Simulation summary

## CuNiFe [P3m1]
EAM (force field) results
volume: 11.5 Å³/atom

## zincblende indium(III) phosphide, indium-site tin (SnIn), 1/16 substitution
PBEsol+D3(BJ) results
remark: doubtful: it includes the strain energy of another functional's geometry
substitution energy: 1.10 eV

## rocksalt magnesia, oxygen-site fluorine (FO), doped with 12.5% fluorine
DFT (r2SCAN) results
lattice constant a: 4.283 Å
mean distance from the doped site to its 6 nearest neighbours: 2.205 Å
change in volume per atom: 6.465 %

## Si2GeO6 [C2], neutral Si vacancy, 36-atom cell
HSE06@PBE results
calculated widest gap near the Fermi level: 2.466 eV
calculated gap between filled and empty levels: 1.327 eV
net spin moment of the cell: 2 μB
largest spin moment on one atom: 0.487 μB

## AgCrSeTe [R3m]
DFT-PBEsol results
magnetic moment: 0.75 μB/atom

## Cs2SnGeBr4Cl2 [Pmmm]
PBE+D3 results
volume: 35.8 Å³/atom

## L12 MnZn3 [Pm-3m], (111) surface, 4.4 Å film
DFT-PBEsol results
remark: not the ground state; doubtful: it includes the strain energy of another functional's geometry
surface energy: 1.27 J/m2

## MgCu2-type Al2Ca, aluminum-site lead (PbAl), 1/32 substitution
AM05 results
remark: doubtful: it includes the strain energy of another functional's geometry
substitution energy: 0.35 eV